crystal, space group, case, theory, remark, substitutional energy [eV]
Ga4ZnCu3Ca2, P-4m2, "aluminum replacing gallium (site 3 of 3), 1/16 substitution", SevenNet-l3i5 (machine-learned potential), -, 0.26
Cu3AsS2Se2, Fmm2, "phosphorus replacing arsenic, 1/4 substitution", PET-OMat-S (machine-learned potential), -, -0.14
Heusler GaCo2Ti, -, "scandium replacing titanium, 1/8 substitution", vdW-DF2, doubtful: it includes the strain energy of another functional's geometry, 0.09
Ag2MgBa3, P4/mmm, "copper replacing silver, 1/8 substitution", DFT-PBEsol, -, 0.67
Al5Ni2Zr, I4/mmm, "titanium replacing zirconium, 1/5 substitution", DFT-HSE06, -, 0.62
GaV2C MAX phase, -, "bismuth replacing gallium, 1/8 substitution", MACE-MPA-0 (machine-learned potential), -, 1.71
Co7Si, Fm-3m, "Ge substituting for Si, 1 in 4", DFT-HSE06, doubtful: it includes the strain energy of another functional's geometry, 0.61
Hf2TiSiO8, I-4m2, "Sb substituting for Ti, 1 in 4", DFT-r2SCAN, -, 7.94
Pd9TiMg2, P4/mmm, "scandium replacing titanium, 1/4 substitution", r2SCAN+SOC, doubtful: it includes the strain energy of another functional's geometry, -0.63
WP2, C2/m, "Sb substituting for W, 1 in 12", r2SCAN-L, doubtful: it includes the strain energy of another functional's geometry, 4.03
SnLaMg, P63/mmc, "silver replacing magnesium, 1/12 substitution", DFT-PBEsol, -, -0.07
Co2LuGe2, I4/mmm, "gallium replacing germanium, 1/10 substitution", DFT-PBEsol, -, 0.40